Calculated properties

- hexagonal La2O3 in P-3m1, Ge on La's site, net spin 1 μB at charge 0 and 0 μB at charge -1, in a metastable form at charge 0: DFT-HSE06 (remark: one charge is never the lowest (negative U); the host also self-traps holes; from an extrapolated curve; such barriers missed their lab check, and real ones can be far lower) classical capture barrier from the configuration-coordinate curves (hole capture at charge -1) 0.35 eV
- RhAl in Pm-3m, Ir migration by the vacancy mechanism, starting from Ir on Al's site and a vacancy of Al, whose lowest pair has Ir moved to Rh's site, rich limits set by the pure elements or spontaneous vacancies, ignoring other compounds: PBEsol on r2SCAN geometries (remark: the same calculation in r2SCAN missed its lab check; an upper bound; diffusion in real samples may be far faster) activation energy of diffusion with equilibrium vacancies (Rh-rich) 2.06 eV, activation energy of diffusion with equilibrium vacancies (Al-rich) 3.99 eV
- the reaction Mo(CH2CHCH2)Cp(CO)2* → Mo(cyclo[CCHCHCHCH])(CH2CHCH2)(CO)2* + H* on Mo(321) precovered with 10.8 NH per nm², 1.67 nm² cell: harmonic transition-state theory on optB88-vdW//rev-vdW-DF2 (remark: the same calculation in rev-vdW-DF2 missed its lab check on clean surfaces' barriers; the barrier may be far too high, as the top wasn't joined to the reactant; any barrier to entering the layer is left out; no saddle, as the path falls straight to the products; may be too fast, as any rise to the separated fragments isn't counted) log10 of the reaction probability per collision from the gas (300 °C, if the layer doesn't block it) -4.4
- Si(100)-(2×1):H (one H per dimer atom), reaction Si-H* + Al(OMe)3 → Si-Al(OMe)2* + MeOH (ligand exchange on a hydrogen-ended surface), A_cell = 1.18 nm²: r2SCAN+rVV10 (remark: its k-points omit Γ, so the gap may be too wide) highest occupied level of the slab (before the step, relative to vacuum) -5.25 eV, lowest unoccupied level of the slab (before the step, relative to vacuum) -3.56 eV, highest occupied level of the slab (after the step, with any gaseous product gone, relative to vacuum) -5.12 eV
- wurtzite AlN in P63mc, Li on Al's site next to O on N's site, charge 0, spin 1/2, about Cs symmetry, nucleus: Al with 4 N at 1.87 to 1.91 Å, 1.89 Å from the atom with the most spin, mean of 2 alike: DFT-HSE06 quadrupole coupling eQVzz/h of ²⁷Al 5.43 MHz, field-gradient asymmetry η 0.44, net spin on the atom (in its Voronoi cell) -0.003 electrons, net s spin on the atom (in its PAW sphere) -0.003 electrons, net p spin on the atom (in its PAW sphere) -0.005 electrons, net d spin on the atom (in its PAW sphere) 0.003 electrons
- reaction Al(CH3CH(CH2)CH3)(Me-amd)* → Al(CH3CH(CH2)CH3)* + Me-amd* on Al-terminated NiAl(100), Me-amd: N,N'-dimethylacetamidinate: RPBE//rev-vdW-DF2 (remark: this method puts whole depositions too far uphill) reaction energy (each species adsorbed separately) -0.51 eV
- the reaction Ru(acac)2(CO)2* → Ru(acac)(CO)2* + acac* on Ru(10-15) precovered with 5.9 O per nm², 1.69 nm² cell, acac: acetylacetonate: rev-vdW-DF2 (remark: this method missed its lab check on clean surfaces' barriers; the layer rearranges into a higher form than its reference, and a lower one may exist; the search may have missed a lower arrangement of the layer; DFT didn't follow the whole path) activation barrier from the adsorbed reactant 1.17 eV, energy of the transition state relative to the gas-phase reactant -0.82 eV
- F at the Ru(0001)/β-Si3N4(0001) coincidence interface, solute at the most open of the Ru sites, 1.58 nm² of interface per solute, matching 25:3 surface unit cells, rotated 30°, Si3N4 at 2.6% and 2.6% strain: DFT-r2SCAN (remark: not checked against measurements; an idealized interface, with no sites tried inside the Si3N4; the solute relaxes over 1 Å off that site) segregation energy from a substitutional site in bulk Ru (negative if bound) -3.02 eV
- fcc Ir Σ9 (221)[1-10] symmetrical tilt grain boundary with Mo impurity, 0.89 nm² per solute atom: DFT-r2SCAN (remark: not checked against measurements) free-surface segregation energy from a substitutional site in bulk Ir (negative if bound) (solute at its most stable site on either fracture surface) -0.41 eV
- the reaction SiH2I2* → SiHI2* + H* on Co/Si-terminated CoSi(100) precovered with 20.5 Co per nm², 1.17 nm² cell: optB88-vdW//rev-vdW-DF2 (remark: the same calculation in rev-vdW-DF2 missed its lab check on clean surfaces' barriers; the saddle is mainly another motion than the bond's breaking; further bonds break past the saddle) energy of the transition state relative to the gas-phase reactant -1.36 eV
- tetragonal SrTiO3 in #140, Ru_Ti defect, N↑ − N↓ equivalent to 2 μB at q = 0 and 1 μB at q = -1: HISS (remark: depends on the cell's size; may include a distortion of the host itself; this method missed its lab check) transition level above valence band (0/-1) 2.73 eV, transition level below conduction band (0/-1) 1.33 eV
- a-Al2O3 with 7.2 surface OH sites per nm², band of the Al-O stretch of OH bonded to Al (one mode per cell) at the reacting site before the step O-H* + SiMe3(NMe2) → O-SiMe3* + HNMe2, 1.1 nm² per periodic cell: rev-vdW-DF2 (remark: not checked against measurements; one small patch, and a learned potential made the glass) infrared intensity (per cell, field normal to the surface) 27 km/mol
- amorphous 5:1:6 indium-gallium-zinc oxide, O atom (bonded to 3 In and 1 Zn at 1.92 to 2.26 Å), defect-free quenched configuration #5: LAK on r2SCAN geometries (remark: such values missed their lab check; a learned potential made the glass) quadrupole coupling C_Q of ¹⁷O 2.34 MHz
- amorphous Zn2SiO4, reaction Si-O + H2 → Si-H + H-O of one molecule with one Si-O bond, at one 1.61 Å bond picked as typical, with the attacked Si bonded to 4 O, and the leaving O to 1 Si and 2 Zn at angles of 118° and 148° to the bond, with the molecule beside it, before it reacts: r2SCAN+rVV10 (remark: a learned potential made the glass) distance from the attacked Si to the leaving O 1.61 Å, distance from the attacked Si to the molecule's attacking H 4.54 Å, distance from the molecule's attacking H to the transferred H 0.75 Å, distance from the leaving O to the transferred H 4.96 Å
- C on O's site with added H near the interface of amorphous Al2O3 on amorphous InGaZnO4, 2.8 Å into the amorphous InGaZnO4 from interface 1: HISS (remark: one site in one model; shallow levels aren't counted; the passivant doesn't stay bonded at the defect; includes a wider rearrangement of the stack; its depth differs with its charge) stable charge across the gap of amorphous InGaZnO4 7 e
- bare (0001) face of beta-Si3N4, N atom (bonded to 2 C and Zr) of intact adsorbed Zr(NMe2)4, 0.67 nm⁻² coverage: r2SCAN ΔSCF on r2SCAN+rVV10 geometries (remark: its lab check passed, but had no case like this; the surface is metastable, as it has a lower form; partly dissociated, with a bond stretched by over 18%) core-level N 1s binding energy (from the vacuum level of the adsorbate-free surface, calibrated to one measured line) 403.41 eV, core-level N 1s binding-energy shift (relative to the substrate's own line) 0.77 eV, initial-state part of the N 1s shift (relative to the substrate's own line) 0.73 eV, final-state (screening) part of the N 1s shift (relative to the substrate's own line) 0.04 eV